Sn₄ZnMgCd₂O₁₂ (R3) by DFT (r2SCAN) (remark: doubtful: it includes the strain energy of another functional's geometry) => mixing enthalpy with respect to R3 CdZnSn₂O₆ and R3 CdMgSn₂O₆ 0.489 meV per atom